DFT results

GGA-PBEsol run on orthorhombic NdSmO3 (space group Cmc21), compare: mixture (remark: 4f levels left out) finished: V0 (PBEsol) = 15.14 Å³ per atom, PBEsol formation enthalpy ΔHf at 0 K = -3.399 eV per atom